Calculated properties

- cyclo[CH2CH2CH2CH2CH2CH] adsorbed on Rh(211): optB88-vdW//rev-vdW-DF2 (remark: the same calculation in rev-vdW-DF2 missed its lab check) formation energy (against CH4(g) and H2(g)) 3.38 eV
- tmm adsorbed on Mo/N-terminated β-Mo2N(001), tmm: trimethylenemethane: r2SCAN+rVV10//rev-vdW-DF2 (remark: the same calculation in rev-vdW-DF2 missed its lab check; the program warned about an electronic state) formation energy (against CH4(g) and H2(g)) 2.12 eV
- CH3O adsorbed on Cu(111): optB88-vdW//rev-vdW-DF2 (remark: the same calculation in rev-vdW-DF2 missed its lab check) formation energy (against CH4(g), H2O(g) and H2(g)) 0.80 eV
- interstitial N₂ molecule in 1:1:2 amorphous In-Ga-Zn oxide (ratio In:Ga:Zn), relative to N₂ in the gas phase, Fermi level at the CBM, averaged over positions next to voids: HISS (remark: a learned potential made the glass; not checked against measurements; without dispersion) formation energy (charge 0) 0.98 eV
- oxygen vacancy (V_O) in the vicinity of the Al₂O₃/Si(001) interface, 1.4 Å into the amorphous Al2O3 from interface 1, the upper (001) face of Si against Al2O3, at a site bonded to 2 Al + 1 Si, Fermi level at the VBM of Si, against O2 molecules: r²SCAN (remark: one site in one model; a lower structure may be missing; not checked against measurements) formation energy (charge +2) 5.52 eV
- Si-terminated TiSi(210) slab with CN adsorbed (bulk axes b < c < a): rev-vdW-DF2 (remark: this method missed its lab check) formation energy (against CH4(g), NH3(g) and H2(g)) 1.91 eV
- interstitial O in amorphous In-Ga-Zn oxide (In:Ga:Zn = 3:1:1), at a site where it rests at charge 0 as a peroxide ion, with O bonded to Zn at 1.97 Å, Ga at 2.04 Å, and O bonded to In at 2.09 Å, In at 2.19 Å, Fermi level at the conduction band minimum, against ½O2: DD-PBE0 (remark: a learned potential made the glass; not checked against measurements, and a related check on crystals missed; a single hole may be bound too weakly; one site in one model) formation energy (charge -1) 0.64 eV
- F on O's site in amorphous In-Ga-Zn oxide (In:Ga:Zn = 5:1:6), at an O site originally bonded to Zn at 1.90 Å, Zn at 1.93 Å, In at 2.09 Å, Fermi level at the conduction band minimum, against ½F2 and ½O2: r²SCAN (remark: a learned potential made the glass; not checked against measurements; one site in one model; in a larger cell the conduction band may take its electrons; the ion has left its site, so it's more like an interstitial near a neutral vacancy; includes a lasting rearrangement of the glass) formation energy (charge -1) 0.64 eV
- BI adsorbed on Mo(110): rev-vdW-DF2 (remark: this method missed its lab check; some starts fell apart, so it may be short-lived) formation energy (against BH3(g), HI(g) and H2(g)) -2.64 eV
- interstitial O₂ molecule in 1:3:2 amorphous In-Ga-Zn oxide (ratio In:Ga:Zn), void-adjacent site where it sits as triplet O₂ in charge state 0, neither O bonded to a metal, E_F at the CBM, relative to O₂ gas: DD-PBE0 (remark: a learned potential made the glass; not checked against measurements, and a related check on crystals missed; without dispersion; one site in one model) formation energy (charge 0) 1.07 eV, formation energy (charge -1) -0.68 eV, formation energy (charge -2) -1.44 eV
- oxygen interstitial defect in a-In-Zn-O, In/Zn = 1/2, at a site where it rests at charge 0 as a peroxide ion, with O bonded to In at 2.23 Å, In at 2.32 Å, and O bonded to In at 2.19 Å, In at 2.29 Å, In at 2.41 Å, Fermi level at the conduction band minimum, against ½O2: r²SCAN (remark: a learned potential made the glass; not checked against measurements, and a related check on crystals missed; a single hole may be bound too weakly; one site in one model) formation energy (charge -1) 0.21 eV
- CCC(ads) on NiAl(110) with Al/Ni termination: RPBE//rev-vdW-DF2 (remark: the same calculation in rev-vdW-DF2 missed its lab check) formation energy (against CH4(g) and H2(g)) 7.10 eV
- atomic Cu adsorbed on Al-terminated θ-CuAl2(001) precovered with 5.5 Cl per nm², 1.46 nm² surface supercell: RPBE//rev-vdW-DF2 (remark: the same calculation in rev-vdW-DF2 missed its lab check on clean surfaces; the surface itself rearranges; an adsorbed atom has sunk below the surface) formation energy (against Cu(s)) -0.13 eV, change in adsorption energy from the clean surface (positive if weaker) -0.45 eV
- CH3C(CH)CH3 adsorbed on Ru(10-11): RPBE//rev-vdW-DF2 (remark: the same calculation in rev-vdW-DF2 missed its lab check) formation energy (against CH4(g) and H2(g)) 3.51 eV
- W(CH₂)(CH₃) adspecies on the Si termination of tetragonal WSi₂(112): rev-vdW-DF2 (remark: this method missed its lab check) formation energy (against W(s), CH4(g) and H2(g)) 1.40 eV
- F on O's site in amorphous In-Ga-Zn oxide (In:Ga:Zn = 5:1:3), at an O site originally bonded to Zn at 1.91 Å, Zn at 1.98 Å, In at 2.16 Å, In at 2.23 Å, Fermi level at the conduction band minimum, against ½F2 and ½O2: HSE (remark: a learned potential made the glass; not checked against measurements; one site in one model) formation energy (charge +1) -0.64 eV, formation energy (charge -1) 2.56 eV
- interstitial O in non-crystalline InGaZnO₄, at a site where it rests at charge 0 as a peroxide ion, with O bonded to Ga at 1.88 Å, Zn at 1.98 Å, and O bonded to Zn at 2.02 Å, In at 2.45 Å, Fermi level at the conduction band minimum, against ½O2: r²SCAN (remark: a learned potential made the glass; not checked against measurements, and a related check on crystals missed; one site in one model) formation energy (charge 0) 0.74 eV
- interstitial oxygen in amorphous indium gallium zinc oxide (In:Ga:Zn = 2:1:1), at a site where it rests at charge 0 as a peroxide ion, with O bonded to In at 2.25 Å, In at 2.27 Å, In at 2.28 Å, and O bonded to In at 2.15 Å, In at 2.59 Å, Fermi level at the conduction band minimum, against ½O2: HISS (remark: a learned potential made the glass; not checked against measurements, and a related check on crystals missed; one site in one model) formation energy (charge 0) 1.22 eV, formation energy (charge -2) -2.25 eV
- amorphous indium zinc oxide (1:5 In:Zn) with one O replaced by F, O site with initial bond lengths O–Zn 1.96, 1.98, 2.00 Å and O–In 2.23 Å, Fermi level at the CBM, chemical potentials from ½F₂ and ½O₂: r²SCAN (remark: a learned potential made the glass; not checked against measurements; one site in one model; in a larger cell the conduction band may take its electrons) formation energy (charge -1) 1.30 eV
- Cl on O's site in amorphous In-Ga-Zn oxide (In:Ga:Zn = 1:2:1), at an O site originally bonded to Ga at 1.84 Å, Ga at 1.93 Å, In at 2.10 Å, Zn at 2.30 Å, Fermi level at the conduction band minimum, against ½Cl2 and ½O2: HISS (remark: a learned potential made the glass; not checked against measurements; one site in one model; the ion has left its site, so it's more like an interstitial near a neutral vacancy; includes a lasting rearrangement of the glass) formation energy (charge -1) 3.03 eV
- Ru(C₆H₆)/RuSi(110) (CsCl-type, Ru/Si-terminated): rev-vdW-DF2 (remark: this method missed its lab check) formation energy (against Ru(s), CH4(g) and H2(g)) 5.83 eV
- chlorine interstitial defect in a-Ga-Zn-O, Ga/Zn = 1/2, at a site where it is a chloride anion at net charge -1, Cl bound to neighboring Ga at 2.44 Å and Zn at 2.77 Å, electron chemical potential at the CBM, μ_Cl = ½μ(Cl₂): HISS (remark: a learned potential made the glass; not checked against measurements; one site in one model) formation energy (charge -1) -1.87 eV
- Al[CH₃CH(CH₂)CH₃]2 adsorbed on Al₃Ti(110) terminated by a layer of Al atoms: rev-vdW-DF2 (remark: this method missed its lab check; some starts fell apart, so it may be short-lived) formation energy (against Al(s), CH4(g) and H2(g)) 4.06 eV
- adsorbed CHCHCHCHC on Ir(211): rev-vdW-DF2 (remark: this method missed its lab check) formation energy (against CH4(g) and H2(g)) 3.78 eV
- CH₃CH₂CH₂C on the Si/Ti-terminated C54 TiSi₂(131) surface (a < b < c setting): RPBE//rev-vdW-DF2 (remark: the same calculation in rev-vdW-DF2 missed its lab check) formation energy (against CH4(g) and H2(g)) 3.73 eV
- N on O's site in amorphous In-Ga-Zn oxide (In:Ga:Zn = 2:3:1), at an O site originally bonded to Ga at 1.95 Å, Ga at 2.12 Å, In at 2.13 Å, In at 2.30 Å, Fermi level at the conduction band minimum, against ½N2 and ½O2: HISS (remark: a learned potential made the glass; not checked against measurements, and a related check on crystals missed; a single hole may be bound too weakly; one site in one model) formation energy (charge 0) 4.78 eV
- SiCl₂I adsorbed on tetragonal MoSi₂(110) with mixed Mo/Si termination: RPBE//rev-vdW-DF2 (remark: the same calculation in rev-vdW-DF2 missed its lab check) formation energy (against HCl(g), SiH4(g), HI(g) and H2(g)) -2.97 eV
- atomic B adsorbed on Al/Co-terminated CoAl(110): r2SCAN+rVV10//rev-vdW-DF2 (remark: the same calculation in rev-vdW-DF2 missed its lab check; the slab's lower magnetic state isn't used) formation energy (against BH3(g) and H2(g)) -1.11 eV
- O vacancy near the amorphous Al₂O₃/amorphous SiO₂ interface, d = 3.7 Å into a-Al₂O₃ from interface 1, 3 Al nearest neighbors, E_F − E_V(a-Al₂O₃) = 0, O₂-molecule chemical potential: HISS (remark: one site in one model; includes a wider rearrangement of the stack; not converged with the cell's size; a lower structure may be missing; not checked against measurements) formation energy (charge +2) -1.66 eV
- CN adsorbed on Si-terminated CoSi2(111): optB88-vdW//rev-vdW-DF2 (remark: the same calculation in rev-vdW-DF2 missed its lab check) formation energy (against CH4(g), NH3(g) and H2(g)) 2.43 eV
- interstitial N₂ molecule in 3:1:2 amorphous In-Ga-Zn oxide (ratio In:Ga:Zn), void-adjacent site where it sits as molecular N₂ in charge state 0, neither N bonded to a metal, E_F at the CBM, relative to N₂ gas: HSE (remark: a learned potential made the glass; not checked against measurements; without dispersion; one site in one model) formation energy (charge 0) 0.19 eV
- Ga vacancy near the interface of Al2O3 on GaN(0001), 3.4 Å into the GaN from interface 1, the Ga face, (0001), of GaN against Al2O3, at a site bonded to 4 N, Fermi level at the VBM of GaN, against α-Ga: HISS (remark: one site in one model; the defect moves or rebonds away from this site; includes a wider rearrangement of the stack; not converged with the cell's size; a hybrid's energy for a metal is a doubtful reference; not checked against measurements) formation energy (charge +4) 0.73 eV, formation energy (charge +3) 1.53 eV, formation energy (charge +2) 3.05 eV